DFT-HSE06 predicts that the rubidium nickel thorium sulfide RbNiThS$_{3}$ (space group Cmcm) has a theoretical E$_{g}$ of 2.29 eV. DFT-r2SCAN gives Rb3Pr2SmO6 (space group C2/m) a formation enthalpy of -2.78 eV/atom. r2SCAN+rVV10 predicts that RbLi2TeCl (space group I4mm) has a density of states effective mass for electrons of 0.44 m_e, an electron effective density of states (Nc) at 300 K of 7.4e+18 cm⁻³, an E$_{CB2}$ − E$_{CB1}$ of 1.55 eV, an effective mass of a hole (m*$_{h}$) of 1.1 m_e, a density of states effective mass of holes of 6.6 m_e and a valence-band effective DOS at 300 K of 4.2e+20 cm⁻³. r2SCAN+rVV10 predicts that Sr2HfTe4 (space group Pbam) has a mean Bader charge on strontium atoms of 1.47 e, a mean Bader charge on hafnium atoms of 1.92 e and a mean Bader charge on tellurium atoms of -1.22 e. DFT-r2SCAN gives Ti10AlSb5 (space group I422) an average atomic basin volume of titanium from Bader analysis of 12.9 Å³, an average atomic basin volume of aluminum from Bader analysis of 17.6 Å³ and an average atomic basin volume of antimony from Bader analysis of 28.7 Å³. DFT-r2SCAN gives the Lu-Fe compound LuFe$_{2}$ (space group P6$_{3}$/mmc) a theoretical E$_{g}$ of 0.00 eV. DFT-r2SCAN predicts that half-Heusler lithium zinc antimonide has a formation enthalpy of -0.45 eV/atom. r2SCAN+rVV10 gives the silver indium telluride AgIn$_{2}$Te$_{4}$ (space group I-4) an unscreened intraband plasma energy of 2.71 eV, an unscreened plasma energy (minimum over polarisation directions) of 2.65 eV, a lowest plasmon energy ħω_pl of 14.07 eV, a solar absorptance α$_{s}$ (opaque) of 69 %, a luminous transmittance T$_{lum}$ for a 10 nm thin film of 55 % and a hyperbolic bandwidth of 0.00 eV. r2SCAN+U predicts that the rubidium calcium plutonium chloride RbCa$_{2}$PuCl$_{8}$ (space group P2/m) has a volume magnetization μ$_{0M}$ of 0.16 T. DFT-r2SCAN gives Gd2VO4(AsO4) (space group I-4m2) a valence-band effective DOS at 300 K of 5.5e+20 cm⁻³, an E(VB) − E(VB−1) in the spin channel of the valence-band maximum of 0.00 eV and an absolute energy difference between the majority- and minority-spin VBMs of 0.00 eV. DFT-r2SCAN gives the lanthanum indium germanide La$_{2}$In$_{3}$Ge$_{2}$ (space group C2/m) an average atomic basin volume of lanthanum from Bader analysis of 24.0 Å³, an average atomic basin volume of indium from Bader analysis of 26.7 Å³ and an average atomic basin volume of germanium from Bader analysis of 25.6 Å³. r2SCAN shifted to the HSE06 gap gives the cesium mercury fluoride Cs$_{3}$HgF$_{6}$ (space group P2$_{1}$/c) a theoretical absorption onset relative to the band gap of 0.00 eV, a photon energy at which the direct absorption coefficient reaches 10 μm⁻¹ of 2.18 eV, a direct absorption coefficient at 589 nm of 0.0074 per μm and a theoretical maximum power conversion efficiency of a 0.5 μm thick solar cell from direct absorption of 15.1 %. r2SCAN+rVV10 predicts that arsenic dioxide (space group Pnma) has a K$_{0}$ of 44 GPa. DFT-r2SCAN gives Y$_{6}$As$_{3}$PS$_{2}$ (space group C2/m) a real part of the dielectric constant at a wavelength of 633 nm of 6.6 and an imaginary part of the dielectric function at 633 nm of 3.5. r2SCAN+rVV10 gives RbAt (space group Fm-3m) a ΔE(VB1–VB2) of 0.00 eV. r2SCAN+rVV10 predicts that C$_{19}$H$_{12}$F$_{4}$I$_{2}$O$_{2}$S (space group P-1) has a theoretical direct band gap with SOC of 3.15 eV.